DFT results

ωB97X-D3(BJ) run on gaseous SrF2, name: strontium difluoride finished: strontium–fluorine distance (centre to ligand) = 2.142 Å, θ(F–Sr–F) = 134 deg